DFT results

r2SCAN meta-GGA run on baddeleyite (zirconium dioxide), nearest-neighbor O(i)–Si(Zr) pair, charge 0, at a 3-fold site of O, C1 symmetry, atom: the defect's O, with 1 O, 1 Si and 1 Zr as neighbours (remark: the structure may be metastable in r2SCAN) finished: on-site IFC along the stiffest principal axis (rest of the lattice fixed) = 33.0 eV/Å², self-force constant along the middle principal axis with the rest of the lattice frozen = 15.9 eV/Å², on-site IFC (softest axis, other atoms fixed) = 5.02 eV/Å²
r2SCAN+rVV10 run on pseudomorphic V on Ni(111), 2 monolayers (remark: the program warned about an electronic state) finished: work function, φ = 5.68 eV, nearest-neighbor distance from the first layer to substrate Ni = 2.51 angstrom, QTAIM (Bader) charge per atom of the first layer = 0.31 e, abs(μ_spin) per atom (Hirshfeld, top layer) = 0.08 Bohr magnetons, top-layer ε_d relative to E_F = 0.70 eV
r2SCAN meta-GGA run on amorphous In-Zn-O with In:Zn = 1:1, O atom (bonded to 2 In and 2 Zn; 2.67 Å from the defect) at an O vacancy holding two H (charge 0; as two H on metals; the missing O was bonded to 2 In and 1 Zn; nearest metals Zn at 1.9 Å, In at 2.0 Å, In at 2.1 Å, In at 3.1 Å and In at 3.4 Å) (remark: such values missed their lab check; a learned potential made the glass; includes a lasting rearrangement of the glass) finished: ¹⁷O quadrupolar coupling constant C_Q = 1.20 MHz, quadrupolar asymmetry parameter η_Q = 0.58
r2SCAN-D4//ωB97X-D3(BJ) run on O-atom loss on electron ionization of gaseous VO2F (products: VOF⁺ + O + 2 e⁻) (remark: not checked against measurements) finished: thermochemical threshold at 0 K = 14.62 eV
scalar-relativistic r2SCAN run on pair of neutral Ag and Ta atoms in vacuum, lowest electronic state found finished: excitation energy from the lowest to the next electron configuration found at 0.45 Å = 0.31 eV, excitation energy from the lowest to the next electron configuration found at 0.5 Å = 0.51 eV, excitation energy from the lowest to the next electron configuration found at 0.6 Å = 0.66 eV, excitation energy from the lowest to the next electron configuration found at 0.7 Å = 0.22 eV, excitation energy from the lowest to the next electron configuration found at 0.8 Å = 0.66 eV, excitation energy from the lowest to the next electron configuration found at 0.9 Å = 0.90 eV
HSE06 on r2SCAN+rVV10 geometries run on Ruddlesden-Popper Sr3Ti2O7 with 1 Ti replaced by Zr per 2 formula units, stress-free, space group C2 (remark: not checked against measurements) finished: calculated E_gap = 3.54 eV
PW6B95-D3(BJ)//ωB97X-D3(BJ) run on the gas-phase protolysis CuCl + CH3CH(CH3)OH → Cu(CH3CH(CH3)O) + HCl (remark: the same calculation in ωB97M-V missed its lab check on transition metals' reaction enthalpies) finished: H(products) − H(reactants) at 298 K = 119.0 kJ/mol
CCSD(T)//ωB97X-D3(BJ) run on gas-phase dissociation SiMe(NH2)2 → SiMe(NH2) + NH2 (remark: not checked against measurements) finished: bond dissociation energy (BDE) at 0 K = 2.76 eV
PBEsol ΔSCF on HSE06 geometries run on Si4O5N2 on Si(001), O atom (bonded to 2 Si at 1.62 to 1.64 Å with an angle of 131°; 0.2 Å from the defect's centre; 3.2 Å into the amorphous Si4O5N2 from the interface) at an N vacancy (charge -1; 3.0 Å into the amorphous Si4O5N2 from the interface) in a stack (remark: atoms' shifts narrowly missed their lab check; one small model of the interface; atoms move off their sites) finished: ΔBE (O 1s, same atom, with defect minus without) = 0.03 eV, O 1s chemical shift due to initial-state effects, relative to the same atom in the defect-free system = -0.18 eV, final-state term of ΔE_B(O 1s) relative to the same atom in the defect-free model = 0.21 eV
ωB97X-D3(BJ) run on gas-phase ligand exchange Ru(dmpd)2 + Al(CH3)3 → Ru(dmpd)(CH3) + Al(dmpd)(CH3)2, dmpd: 2,4-dimethylpentadienyl finished: new Ru–C bond length in the first product = 2.05 angstrom, MBO of the newly formed Ru–C bond in product 1 = 0.91, Ru Hirshfeld charge (first product) = 0.41 e, Al-C bond length in the second product (bond formed by the reaction) = 1.99 angstrom, Mayer's bond order for the new aluminum-carbon bond in the second-listed product = 1.44, Hirshfeld atomic charge of Al in the second reaction product = 0.46 e
PBE0-D3(BJ)//ωB97X-D3(BJ) run on gas-phase dissociative ionization e⁻ + MoO2(NEtMe) → MoO(NEtMe) + O⁺ + 2 e⁻ (remark: not checked against measurements) finished: thermochemical threshold at 0 K = 20.24 eV
r2SCAN+rVV10//rev-vdW-DF2 run on decomposition of surface-bound WHBr to surface-bound WBr and hydrogen adatom on W(110) (remark: the same calculation in rev-vdW-DF2 missed its lab check) finished: E_a from the adsorbed reactant = 0.54 eV
PBEsol on HSE06 geometries run on alpha-Al2O3 [R-3c], vacancy of Al, charge -1, spin 1, about C1 symmetry, nucleus: O with 4 Al at 1.85 to 2.08 Å, 2.3 Å from the atom with the most spin, mean of 2 alike finished: ¹⁷O A_iso = -11.1 MHz, anisotropic part b of the ¹⁷O hyperfine interaction (A∥ = a_iso + 2b) = -11.0 MHz, C_Q(¹⁷O) = 3.10 MHz, net spin within the atom's Voronoi cell = 0.134 electrons
transition-state theory on ωB97M-V//PBE0-D3(BJ) run on gas-phase reaction InMe2(dmp) + H2O → InMe(OH)(dmp) + CH4, dmp: 3-dimethylaminopropyl (remark: not checked against measurements; the barrier from the reactants' complex may be much higher) finished: common logarithm of the pseudo-unimolecular rate constant in s⁻¹ at 200 °C with the co-reactant at 100 Pa = -5.1, common logarithm of the pseudo-unimolecular rate constant in s⁻¹ at 300 °C with the co-reactant at 100 Pa = -3.8, common logarithm of the pseudo-unimolecular rate constant in s⁻¹ at 400 °C with the co-reactant at 100 Pa = -2.9
transition-state theory on HSE06-D3(BJ)//r2SCAN+rVV10 run on non-crystalline SiO2 with 4.1 surface OH groups per square nanometer, reaction [C4H10O3P]* + Ru(dmbd)(CO)3 → [C4H10O3P]Ru(dmbd)(CO)2* + CO (Ru(dmbd)(CO)3 = tricarbonyl(2,3-dimethylbutadiene)ruthenium) at a full inhibitor layer of butylphosphonic acid (bound by BuPO3H2 + OH* → PC4H10O3* + H2O; 3.4 per nm²), less one molecule per cell,, 1.45 nm² cell, gas at 10 Pa (remark: not checked against measurements; one patch of a glass that a learned potential made; the reference layer relaxed to a lower form; the slab has a lower form; with estimated vibrations) finished: Arrhenius activation energy for desorption of the gaseous product at 250 °C = 0.19 eV, base-10 logarithm of the product desorption rate constant in s⁻¹ at 250 °C = 11.3
HISS + transition-state theory with r2SCAN prefactors run on interstitial H in non-crystalline Ga-Zn oxide of metal ratio Ga:Zn = 5:1, 174-atom sample no. 7 (remark: a learned potential made the glass; the activation energy is too high, to judge by measurements) finished: activation energy of the defect diffusion coefficient, charge +1, 100–400 °C = 1.36 eV, Arrhenius pre-exponential of the diffusivity as log10(D_0 in cm²/s), q = +1, T = 100–400 °C = -1.2
r2SCAN meta-GGA run on O-vacancy defect in a-In-Ga-Zn-O of metal composition In:Ga:Zn = 2:1:3 (atomic), mean over O sites bonded to 3 In (remark: a learned potential made the glass; not checked against measurements) finished: energy referenced to the average over O sites, charge +2 = 0.20 eV
r2SCAN+rVV10 run on unsupported 6-cation-layer HfO2 (101) slab cleaved from the tetragonal P42/nmc phase, indexed on a 3.6 × 3.6 × 5.2 Å cell, bare, doped with 2 N for O and 1 O vacancy per 45 Å² cell, dopants in the outermost cation layer (remark: this method missed its lab check; the doped film is only metastable; the doped film is only metastable with the dopants in the middle) finished: E_seg relative to the film center (negative favors segregation) = -0.304 eV per N
HISS run on an interstitial O2 molecule in amorphous In2O3, at a site beside a void where it rests at charge 0 as a triplet O2 molecule, with O bonded to In at 2.50 Å, and O bonded to no metal (remark: a learned potential made the glass; not checked against measurements, and a related check on crystals missed; one site in one model; includes a lasting rearrangement of the glass) finished: (0/2-) thermodynamic transition level below the conduction band edge = 1.04 eV, (1-/2-) thermodynamic transition level below the conduction band edge = 0.62 eV
HSE06 + transition-state theory with a kT/h prefactor run on a Si dangling bond (backed by three O) near the interface of SiO2 on Si(001) (model 3), 3.6 Å into the amorphous SiO2 from interface 2, total charge 0, reaction: Si• + NH3 → Si-NH2 + H (remark: one path at one site in one model; the bonds that change differ from those named; the products have a lower arrangement; not checked against measurements) finished: zero-point-corrected log10 of the reverse reaction rate in s⁻¹ at 125 °C = 7.6, zero-point-corrected log10 of the reverse reaction rate in s⁻¹ at 400 °C = 10.0
r2SCAN+SOC run on RhLaGe3 [I4mm, No. 107], r2SCAN structure finished: average Fermi velocity = 6.46 ×10⁵ m/s
rev-vdW-DF2 run on adsorbed Si atom on Rh(111) finished: nearest surface Rh distance from adsorbate Si = 2.31 angstrom
r2SCAN ΔSCF on r2SCAN+rVV10 geometries run on Ge(100)-p(2×2) (clean, buckled dimers), C atom (bonded to H and 2 C; one of 5 alike) of intact adsorbed aniline, coverage 0.78 per nm² (remark: not checked against measurements; less sure, as electrons probably drifted into a level that the hole pulls down) finished: core-level C 1s binding-energy shift (relative to C bonded to H and 2 C in gaseous aniline, 1.39 and 1.39 Å from its heavy neighbours) = -0.13 eV, final-state (screening) part of the C 1s shift (relative to C bonded to H and 2 C in gaseous aniline, 1.39 and 1.39 Å from its heavy neighbours) = -1.73 eV
PBEsol on r2SCAN geometries run on added zinc atom in amorphous SiOₓ at x = 1.5, mean over cells' lowest sites (remark: not checked against measurements; the glass is a bond-switching model) finished: (2+/0) thermodynamic transition level above the valence band edge = 0.25 eV
scalar-relativistic r2SCAN run on isolated system of two neutral neon atoms, lowest electronic state found finished: highest occupied molecular orbital energy at a separation of 0.35 Å = -5.47 eV, highest occupied molecular orbital energy at a separation of 0.4 Å = -3.95 eV, highest occupied molecular orbital energy at a separation of 0.45 Å = -4.30 eV, highest occupied molecular orbital energy at a separation of 0.5 Å = -4.12 eV, highest occupied molecular orbital energy at a separation of 0.6 Å = -3.92 eV, highest occupied molecular orbital energy at a separation of 0.7 Å = -3.83 eV
DD-PBE0 on HSE06 geometries run on ZB gallium arsenide, nearest-neighbor H(i)–Va(Ga) pair, charge 0, spin 1, about Cs symmetry, nucleus: As with 4 Ga at 2.45 to 2.47 Å, 4.04 Å from the atom with the most spin, mean of 2 alike (remark: the ground state is unsure) finished: C_Q(⁷⁵As) = 9.38 MHz, net spin within the atom's Voronoi cell = 0.042 electrons
rev-vdW-DF2//r2SCAN+rVV10 run on initially bare Ir(111), after adsorbing 7.9 F per nm², removal of one surface atom as IrF(g), 0.76 nm² cell (remark: not checked against measurements; an upper bound) finished: E_rem, lowest value among the sites found, any ligands sourced from the surface = 7.51 eV
LAK ΔSCF on r2SCAN geometries run on a-InGaZnO (In:Ga:Zn = 5:1:6), O atom (neighbours Zn at 1.92 Å (which has 5 O), In at 2.04 Å (6 O), In at 2.09 Å (6 O); 3.72 Å from the defect) at interstitial H (charge -1; as H on metal; nearest metals Zn at 1.7 Å, Zn at 1.8 Å, In at 2.6 Å, In at 2.9 Å and Ga at 3.0 Å) (remark: not checked against measurements; a learned potential made the glass; usually not the lowest form at this charge; without the cell's charged background, about 0.2 eV higher per unit of positive charge) finished: O 1s BE shift vs. mean O BE of the defect-free film = -0.29 eV
HSE06 hybrid DFT run on an adatom of W on free-standing monolayer WS2 (2H) under 2% biaxial compression (remark: the same atoms are lower as another defect; such values missed their lab check) finished: (1+/0) thermodynamic transition level above the valence band edge = 0.93 eV, (1+/0) thermodynamic transition level below the conduction band edge = 1.62 eV, ε(+1/0) vs. vacuum = -5.10 eV
rev-vdW-DF2 run on NH2/H-terminated AlN(10-10) (one NH2 on each surface Al, one H on each surface N), band of the antisymmetric N-C stretch of CH3 bonded to N (mixed with the skeletal bend at Hf bonded to five N; 2 modes per cell) at the reacting site after the step N-H* + Hf(NMe2)4 → N-Hf(NMe2)3* + HNMe2, 0.9 nm² cell (remark: the product may have lower forms) finished: avg. bond length (stretching bonds) = 1.451 angstrom
rev-vdW-DF2 run on Zn(iPr-amd)(C2H5) adsorbed on Co(0001), iPr-amd: N,N'-diisopropylacetamidinate (remark: this method missed its lab check) finished: E_ad (negative = bound) = -2.22 eV, formation energy referenced to solid Zn and gas-phase CH4, NH3 and H2 = 6.53 eV
HSE06 hybrid DFT run on BN [F-43m], interstitial N, charge +1, spin 1, about D2d symmetry, nucleus: B with 4 N at 1.55 to 1.59 Å, 2.87 Å from the atom with the most spin, mean of 8 alike finished: C_Q(¹¹B) = -0.29 MHz, electric field gradient asymmetry parameter = 0.64, net spin within the atom's Voronoi cell = 0.000 electrons, p-orbital spin population in the atom's PAW sphere = -0.001 electrons